DFT results

The reaction O-H* + InCp → O-In* + CpH (first ligand exchange) on hydroxylated β-Ga$_2$O$_3$(010) with 5.8 terminal and 5.8 bridging OH/nm² (1.37 nm² cell) was studied in transition-state theory on RPBE//r2SCAN+rVV10 (remark: r2SCAN+rVV10 missed its lab check on barriers), where its log10 of the rate of crossing the barrier in s⁻¹ (from the gas at 1 Torr, per free site, 100 °C) equals -11.0, its log10 of the rate of crossing the barrier in s⁻¹ (from the gas at 1 Torr, per free site, 200 °C) equals -8.3, its log10 of the rate of crossing the barrier in s⁻¹ (from the gas at 1 Torr, per free site, 300 °C) equals -6.5 and its log10 of the rate of crossing the barrier in s⁻¹ (from the gas at 1 Torr, per free site, 400 °C) equals -5.3. Within transition-state theory on rev-vdW-DF2//r2SCAN+rVV10, the etch step (*N)SiF3 + H(g) → *NH + SiF3(g) (H• breaking the last Si-N back bond, from the N side; once the site has reacted with 2 HF) on a-Si$_3$N$_4$ slab carrying 4.3 F and 4.3 NH per nm² of surface (at a site with one Si that starts bonded to F at 1.57, F at 1.58, F at 1.58 and N at 1.67 Å, whose 1.67 Å bond breaks, 1.16 nm² cell) (remark: r2SCAN+rVV10 missed its lab check on barriers; a lower path may exist; its edge-sharing tetrahedra may be unusually reactive; one patch of a glass that a learned potential made; one site of one small amorphous model; semilocal DFT tends to lower or remove radicals' barriers; the surface is metastable, as it has a lower form) is found to have a log10 of the rate of crossing the barrier in s⁻¹ (from the gas at 1 Torr, per free site, 25 °C) of -11.9, a log10 of the rate of crossing the barrier in s⁻¹ (from the gas at 1 Torr, per free site, 250 °C) of -4.6 and a log10 of the rate of crossing the barrier in s⁻¹ (from the gas at 1 Torr, per free site, 600 °C) of -0.8. The etch step F2(g) → F (on a further Si) + F (on its neighbour Si and a further Si), with the surface's Si-Si parted (the first reaction of F2 near the Ge-Si back bond of (*Si)2GeF2; once the site has reacted with 1 F2; Ge in place of the reacting Si atom) on silicon (100)-(2×1) with a single fluorine on each dimer atom (1.18 nm² cell) was studied in transition-state theory on HSE06-D3(BJ)//r2SCAN+rVV10 (remark: r2SCAN+rVV10 missed its lab check on barriers; another bond may react more easily; the saddle may be that of another motion), where its log10 of the rate of crossing the barrier in s⁻¹ (from the gas at 1 Torr, per free site, 25 °C) equals 2.5, its log10 of the rate of crossing the barrier in s⁻¹ (from the gas at 1 Torr, per free site, 250 °C) equals 2.9 and its log10 of the rate of crossing the barrier in s⁻¹ (from the gas at 1 Torr, per free site, 600 °C) equals 3.3. Within transition-state theory on rev-vdW-DF2//r2SCAN+rVV10, the etch step (*O)2SiF2 + CH2F2(g) → (*O)SiF3 + *OCH2F (CH2F2 breaking the Si-O back bond; once the site has reacted with 1 HF) on amorphous SiO2 with 4.1 OH per nm² (at the Si that starts bonded to F at 1.57, F at 1.58, O at 1.60 and O at 1.61 Å, whose 1.61 Å bond breaks, 1.45 nm² cell) (remark: r2SCAN+rVV10 missed its lab check on barriers; one patch of a glass that a learned potential made; one site of one small amorphous model; the surface is metastable, as it has a lower form) is found to have a log10 of the rate of crossing the barrier in s⁻¹ (from the gas at 1 Torr, per free site, 25 °C) of -29.3, a log10 of the rate of crossing the barrier in s⁻¹ (from the gas at 1 Torr, per free site, 250 °C) of -16.2, a log10 of the rate of crossing the barrier in s⁻¹ (from the gas at 1 Torr, per free site, 600 °C) of -9.0, a log10 of the rate constant of crossing the barrier in s⁻¹ (from the adsorbed state, 25 °C) of -25.6, a log10 of the rate constant of crossing the barrier in s⁻¹ (from the adsorbed state, 250 °C) of -9.7 and a log10 of the rate constant of crossing the barrier in s⁻¹ (from the adsorbed state, 600 °C) of -1.2. Within transition-state theory on rev-vdW-DF2//r2SCAN+rVV10, the reaction Al(CH3)3(g) → Al(CH3)2* + CH3* (dissociative adsorption; Al(CH3)2 goes to the As atom and CH3 to the Ga atom) at two bonded surface atoms (bare Ga and bare As) on unpassivated clean GaAs(110) surface (1.35 nm² cell) (remark: r2SCAN+rVV10 missed its lab check on barriers) is found to have a log10 of the rate of crossing the barrier in s⁻¹ (from the gas at 1 Torr, per free site, 400 °C) of 4.1, a log10 of the rate of crossing the barrier in s⁻¹ (from the gas at 1 Torr, per free site, 550 °C) of 3.3, a log10 of the rate of crossing the barrier in s⁻¹ (from the gas at 1 Torr, per free site, 700 °C) of 2.8, a log10 of the rate constant of crossing the barrier in s⁻¹ (from the adsorbed state, 400 °C) of 10.9, a log10 of the rate constant of crossing the barrier in s⁻¹ (from the adsorbed state, 550 °C) of 11.2 and a log10 of the rate constant of crossing the barrier in s⁻¹ (from the adsorbed state, 700 °C) of 11.4. Within transition-state theory on ωB97M-V//r2SCAN+rVV10, the ligand transfer F* + SiCl4 → Cl* + SiFCl3, which hands Cl to a top La atom (originally bonded to 9 F; already with 2 Cl in place of as many F) on LaF$_3$ (0001) surface (1.33 nm² cell) (remark: r2SCAN+rVV10 missed its lab check on barriers; a higher saddle may lie on the way; other bonds change too) is found to have a log10 of the rate of crossing the barrier in s⁻¹ (from the gas at 1 Torr, per free site, 150 °C) of 0.8, a log10 of the rate of crossing the barrier in s⁻¹ (from the gas at 1 Torr, per free site, 250 °C) of 0.9, a log10 of the rate of crossing the barrier in s⁻¹ (from the gas at 1 Torr, per free site, 350 °C) of 0.9, a log10 of the rate constant of crossing the barrier in s⁻¹ (from the adsorbed state, 150 °C) of 4.6, a log10 of the rate constant of crossing the barrier in s⁻¹ (from the adsorbed state, 250 °C) of 6.0 and a log10 of the rate constant of crossing the barrier in s⁻¹ (from the adsorbed state, 350 °C) of 6.9. The reaction SiCl4(g) → SiCl3* + Cl* (dissociative adsorption) at neighbouring atoms of two dimers in one row (bare Ge and bare Ge) on 2×1-reconstructed Si(001), otherwise H-terminated (2.36 nm² cell) was studied in transition-state theory on rev-vdW-DF2//r2SCAN+rVV10 (remark: r2SCAN+rVV10 missed its lab check on barriers; a barrierless path may exist), where its log10 of the rate of crossing the barrier in s⁻¹ (from the gas at 1 Torr, per free site, 400 °C) equals 2.2, its log10 of the rate of crossing the barrier in s⁻¹ (from the gas at 1 Torr, per free site, 600 °C) equals 2.2, its log10 of the rate of crossing the barrier in s⁻¹ (from the gas at 1 Torr, per free site, 800 °C) equals 2.2, its log10 of the rate of crossing the barrier in s⁻¹ (from the gas at 1 Torr, per free site, 1000 °C) equals 2.2, its log10 of the rate constant of crossing the barrier in s⁻¹ (from the adsorbed state, 400 °C) equals 10.5 and its log10 of the rate constant of crossing the barrier in s⁻¹ (from the adsorbed state, 600 °C) equals 10.9. The reaction Si3H8(g) + H* → Si2H5* + SiH4(g) (exchange with a surface group; the molecule's Si atom gives one of its own H atoms to the leaving group, and takes the surface's) at a surface Ge atom on Ge(111) surface covered with adsorbed hydrogen (1.25 nm² cell) was studied in transition-state theory on RPBE//r2SCAN+rVV10 (remark: not checked against measurements), where its log10 of the rate of crossing the barrier in s⁻¹ (from the gas at 1 Torr, per free site, 300 °C) equals -17.0, its log10 of the rate of crossing the barrier in s⁻¹ (from the gas at 1 Torr, per free site, 400 °C) equals -14.2 and its log10 of the rate of crossing the barrier in s⁻¹ (from the gas at 1 Torr, per free site, 500 °C) equals -12.2. The reaction N2H4(g) → N2H3* + H* (dissociative adsorption; N2H3 goes to the Ga atom and H to the N atom) at two bonded surface atoms (bare Ga and bare N) on pristine (11$\bar{2}$0) facet of GaN (1.14 nm² cell) was studied in transition-state theory on rev-vdW-DF2//r2SCAN+rVV10 (remark: r2SCAN+rVV10 missed its lab check on barriers), where its log10 of the rate of crossing the barrier in s⁻¹ (from the gas at 1 Torr, per free site, 700 °C) equals 3.8, its log10 of the rate of crossing the barrier in s⁻¹ (from the gas at 1 Torr, per free site, 900 °C) equals 3.6, its log10 of the rate of crossing the barrier in s⁻¹ (from the gas at 1 Torr, per free site, 1100 °C) equals 3.4, its log10 of the rate constant of crossing the barrier in s⁻¹ (from the adsorbed state, 700 °C) equals 6.3, its log10 of the rate constant of crossing the barrier in s⁻¹ (from the adsorbed state, 900 °C) equals 7.7 and its log10 of the rate constant of crossing the barrier in s⁻¹ (from the adsorbed state, 1100 °C) equals 8.7. The reaction Si2H6(g) → SiH3* + SiH3* (dissociative adsorption) at the two atoms of one dimer (bare Si and bare Si) on (001)-(2×1) surface of Si$_{0.25}$Ge$_{0.75}$ strained to silicon (−3.0%), hydrogen-terminated away from the reaction site (2.36 nm² cell) was studied in transition-state theory on r2SCAN+rVV10 (remark: this method missed its lab check on barriers; one random arrangement of the alloy), where its log10 of the rate of crossing the barrier in s⁻¹ (from the gas at 1 Torr, per free site, 300 °C) equals 1.2, its log10 of the rate of crossing the barrier in s⁻¹ (from the gas at 1 Torr, per free site, 400 °C) equals 1.2, its log10 of the rate of crossing the barrier in s⁻¹ (from the gas at 1 Torr, per free site, 500 °C) equals 1.3, its log10 of the rate constant of crossing the barrier in s⁻¹ (from the adsorbed state, 300 °C) equals 8.1, its log10 of the rate constant of crossing the barrier in s⁻¹ (from the adsorbed state, 400 °C) equals 8.7 and its log10 of the rate constant of crossing the barrier in s⁻¹ (from the adsorbed state, 500 °C) equals 9.1. Within transition-state theory on HSE06-D3(BJ)//r2SCAN+rVV10, the ligand transfer F* + Al(CH3)3 → CH3* + AlF(CH3)2, which hands CH3 to the added Al atom (originally bonded to 5 F) on α-AlF$_3$(01$\bar{1}$2) decorated with a single added AlF$_3$ unit (1.92 nm² cell) (remark: r2SCAN+rVV10 missed its lab check on barriers; a higher saddle may lie on the way; much of the barrier may be the way back from a partly reacted state; the barrier may be largely the molecule's release from another site; the products lie above the transition state) is found to have a log10 of the rate of crossing the barrier in s⁻¹ (from the gas at 1 Torr, per free site, 350 °C) of 2.2, a log10 of the rate constant of crossing the barrier in s⁻¹ (from the adsorbed state, 150 °C) of -2.9, a log10 of the rate constant of crossing the barrier in s⁻¹ (from the adsorbed state, 250 °C) of 0.4 and a log10 of the rate constant of crossing the barrier in s⁻¹ (from the adsorbed state, 350 °C) of 2.7. The reaction SiH4(g) + H* → SiH3* + H2(g) (exchange with a surface group; the molecule's Si atom gives one of its own H atoms to the leaving group, and takes the surface's) at a surface Si atom on H/Si(001)-(2×1) with one subsurface P atom under the active site (2.36 nm² cell) was studied in transition-state theory on RPBE//r2SCAN+rVV10 (remark: not checked against measurements), where its log10 of the rate of crossing the barrier in s⁻¹ (from the gas at 1 Torr, per free site, 400 °C) equals -11.9, its log10 of the rate of crossing the barrier in s⁻¹ (from the gas at 1 Torr, per free site, 600 °C) equals -7.8, its log10 of the rate of crossing the barrier in s⁻¹ (from the gas at 1 Torr, per free site, 800 °C) equals -5.1 and its log10 of the rate of crossing the barrier in s⁻¹ (from the gas at 1 Torr, per free site, 1000 °C) equals -3.3. The etch step *Ti + *OH + HF(g) → *Ti-F + H2O(g) (HF turning OH into H2O) on TiN(111), with a full layer of O in the places of the next N, and H on one O in three (0.93 nm² cell) was studied in transition-state theory on r2SCAN+rVV10 (remark: not checked against measurements), where its log10 of the rate of crossing the barrier in s⁻¹ (from the gas at 1 Torr, per free site, 250 °C) equals -9.1, its log10 of the rate of crossing the barrier in s⁻¹ (from the gas at 1 Torr, per free site, 600 °C) equals -4.3, its log10 of the rate constant of crossing the barrier in s⁻¹ (from the adsorbed state, 25 °C) equals -19.0, its log10 of the rate constant of crossing the barrier in s⁻¹ (from the adsorbed state, 250 °C) equals -5.4 and its log10 of the rate constant of crossing the barrier in s⁻¹ (from the adsorbed state, 600 °C) equals 1.9. The reaction SiCl2(g) + Cl* → SiCl3* (insertion in a surface bond) at a surface Si atom on Si$_{0.75}$Ge$_{0.25}$(001) 2×1, Cl-covered, strained to Si, −1.0% (2.36 nm² cell) was studied in transition-state theory on HSE06-D3(BJ)//r2SCAN+rVV10 (remark: not checked against measurements; one random arrangement of the alloy), where its log10 of the rate of crossing the barrier in s⁻¹ (from the gas at 1 Torr, per free site, 400 °C) equals 1.0, its log10 of the rate of crossing the barrier in s⁻¹ (from the gas at 1 Torr, per free site, 600 °C) equals 1.1, its log10 of the rate of crossing the barrier in s⁻¹ (from the gas at 1 Torr, per free site, 800 °C) equals 1.2, its log10 of the rate of crossing the barrier in s⁻¹ (from the gas at 1 Torr, per free site, 1000 °C) equals 1.3, its log10 of the rate constant of crossing the barrier in s⁻¹ (from the adsorbed state, 400 °C) equals 9.3 and its log10 of the rate constant of crossing the barrier in s⁻¹ (from the adsorbed state, 600 °C) equals 9.8. The reaction SiH2Cl2(g) → SiH2Cl* + Cl* (dissociative adsorption; SiH2Cl goes to the C atom and Cl to the Si atom) at the two atoms of one dimer (bare Si and bare C) on otherwise H-covered Si(001)-2×1 (2.36 nm² cell) was studied in transition-state theory on rev-vdW-DF2//r2SCAN+rVV10 (remark: r2SCAN+rVV10 missed its lab check on barriers), where its log10 of the rate of crossing the barrier in s⁻¹ (from the gas at 1 Torr, per free site, 400 °C) equals 3.2, its log10 of the rate of crossing the barrier in s⁻¹ (from the gas at 1 Torr, per free site, 600 °C) equals 2.8, its log10 of the rate of crossing the barrier in s⁻¹ (from the gas at 1 Torr, per free site, 800 °C) equals 2.7, its log10 of the rate of crossing the barrier in s⁻¹ (from the gas at 1 Torr, per free site, 1000 °C) equals 2.6, its log10 of the rate constant of crossing the barrier in s⁻¹ (from the adsorbed state, 400 °C) equals 11.3 and its log10 of the rate constant of crossing the barrier in s⁻¹ (from the adsorbed state, 600 °C) equals 11.5. The reaction O-AlMe2* + O3 → O-AlMe(CH2-OOOH)* (oxidant's insertion; following O-H* + AlMe3 → O-AlMe2* + CH4; the grafted Al is bonded to one O and one OH of the surface) on hydroxylated α-Al2O3(0001), with 15.3 bridging OH per nm² (1.37 nm² cell) was studied in transition-state theory on rev-vdW-DF2//r2SCAN+rVV10 (remark: not checked against measurements; a higher saddle may lie on the way; one determinant describes ozone poorly), where its log10 of the rate of crossing the barrier in s⁻¹ (from the gas at 1 Torr, per free site, 200 °C) equals 1.5, its log10 of the rate of crossing the barrier in s⁻¹ (from the gas at 1 Torr, per free site, 300 °C) equals 1.7 and its log10 of the rate of crossing the barrier in s⁻¹ (from the gas at 1 Torr, per free site, 400 °C) equals 1.9.